ωB97M-V with measured sublimation enthalpies predicts that the reaction Ru(EtCp)2(g) + 37 O3(g) → Ru(s) + 14 CO2(g) + 37 O2(g) + 9 H2O(g) (remark: this method missed its lab check) has a reaction enthalpy at 298 K of -149.25 eV.